Calculated properties

COS on a distorted clean cubic TaN(100) surface, coverage 0.65 per nm², intact; r2SCAN+rVV10 (remark: the thin slab distorts; the surface is metastable, as it has a lower form; a bond of the surface opens); shortest bond from adsorbate S to surface Ta 2.37 Å; shortest bond from adsorbate C to surface Ta 2.32 Å; shortest bond from adsorbate O to surface Ta 1.94 Å; shortest bond from adsorbate C to surface N 1.42 Å; largest change in C-O bond length on adsorption 0.247 Å; largest change in S-C bond length on adsorption 0.236 Å